First-principles data

the aqueous oxidation of the Si-Ge bond of Si(OH)3-GeH3 (a cluster model of SiGe) by H2O2 with F⁻, 3 further explicit waters, etchant at 1 mol/L, its parts already together, multistep oxidation / ωB97M-V/C-PCM//B3LYP-D4 (remark: this method missed its lab check; ωB97M-V's barriers for Ge and SiGe are far above those from measured etch rates) / Gibbs free energy barrier at 25 °C (largest rise from the reactants or any preceding minimum) 49.5 kJ/mol / per-bond log10 TST rate (rate in s⁻¹) for 1 M preassociated etchant at T = 25 °C 4.1
wet-etch step in which aqueous H2PO4⁻ breaks the Si-N bond of the SiCN cluster model Si(CH3)3-NHSiH3, extra explicit H2O: 3, etchant: 1 mol/L, pathway: direct, no adduct / ωB97M-V/SMD//B3LYP-D4 (remark: this method missed its lab check; ωB97M-V's Si-N barriers are far below those from measured etch rates) / Gibbs free energy barrier at 25 °C (largest rise from the reactants or any preceding minimum) 84.7 kJ/mol / log10 of the reaction rate per bond in 1/s from the Eyring equation at 25 °C with 1 M etchant -2.1 / Eyring log(k2/M⁻¹ s⁻¹) per bond at 25 °C and infinite dilution -2.1